Calculated properties

crystal; space group; functional; calculated band gap [eV]; observed
wurtzite InN; P63mc; HSE06; 0.71; band gap 0.7 eV (wurtzite, 298 K, approximate)